free-standing (001) slab of monoclinic (P21/c) ZrO$_{2}$ with 6 cation layers, (2×1) surface supercell, unpassivated, 2 Sm_Zr + 1 V_O per 54 Å², dopants in the top cation layer / r2SCAN on r2SCAN+rVV10 geometries (remark: not checked against measurements) / Sm solution energy with bixbyite Sm$_{2}$O$_{3}$ as source and monoclinic ZrO$_{2}$ as sink -0.148 eV per Sm / E$_{vac}$ offset change vs. undoped film (dopant-side face − far face) -1.38 eV